We ran GAM on Co4Rh3 (R-3m, #166) and found that its density of states N(E) averaged over approximately EF ± 0.2 eV is 1.150 states/eV per atom, its spin polarization near the Fermi level is -65.44 % and its largest single-site spin moment (m_max) is 2.056 μ_B.
When the (010) surface of Au3Sb2 (Pbam) (4.2 Å film) is calculated with HSE06, the computed energy gap is 0.00 eV.
When a film, in (100) orientation, of AlScGe (slab thickness of about 8 Å, indexed in the ordered cell, Al atoms nearest the surface replaced with Tl) is calculated with PBEsol, the vacuum work function is 3.21 eV.
When ordered In0.5Ga0.5Sb (110) (Pmc2_1, #26) (11.6 Å thick film) is calculated with MS2, the ionization potential is 4.61 eV.
We ran PBEsol on Ni2RuCoSi2 (Pmn2_1, #31) and found that its cell volume per atom is 11.2 Å³ per atom.
When Si5Ge2CSn2 (Cm) is calculated with GFN1-xTB (tight binding), the polycrystalline transverse sound velocity is 2.930 km/s and the Debye characteristic temperature from elastic data is 353.0 K.
We ran r2SCAN+D3(BJ) on Hg_Sb (3-fold site) in orthorhombic Sb2Se3 (Pnma, #62) (1 in every 16 substituted) and found that its cell length a is 12.21 Å, its b-axis length is 4.003 Å, its c is 11.28 Å, its average distance from the impurity site to the 3 nearest atoms is 2.694 Å and its change in cell volume per atom is -0.172 %.
When the (010) surface of Mn2Fe3Pd (C2/m) (3.5 Å film) is calculated with HSE06, the computed energy gap is 0.00 eV.
When TaInO4 (Cmmm, #65) is calculated with HSE06, the ΔHf is -2.40 eV/atom.
When CuNiNb6 (100) (I4/mmm, #139) (4.6 Å thick film) is calculated with HISS, the computed energy gap is 0.00 eV.
When Ga10PdLa2 (I4/mmm, #139) is calculated with r2SCAN, the cell volume per atom is 19.5 Å³ per atom.
We ran GAM on Hf_Y in Sn9Y2Sr (P4/mmm, #123) (1 in every 4 substituted) and found that its density of states N(E) averaged over approximately EF ± 0.4 eV is 0.521 states/eV per atom.
When a neutral Li interstitial in Cu2Ti3O8 (C2/m) (26-atom cell) is calculated with PBEsol (remark: not the ground state), the total spin moment ms of the cell is 3 μ_B and the largest single-site spin moment (m_max) is 0.476 μ_B.
We ran HSE06 on PbO2 (110) (C2/m, #12) (8.8 Å thick film) and found that its computed direct band gap is 1.437 eV.
When NiSi (110) (Pmmn, #59) (8.8 Å thick film) is calculated with PBEsol, the density of states N(E) averaged over approximately EF ± 0.2 eV is 0.248 states/eV per atom.
We ran vdW-DF on SnAl2Sr2BaO9 (P-3m1, #164) and found that its density of states N(E) averaged over approximately EF ± 0.4 eV is 0.665 states/eV per atom.